Simulation summary

Compound & Symmetry & Theory & Computed direct band gap [eV] \\
\hline
W4Se7S & Cm & HSE06@PBE & 1.639 \\
AlLiCl$_2$Br$_2$ & No. 8 & PBEsol+D3(BJ) & 3.202 \\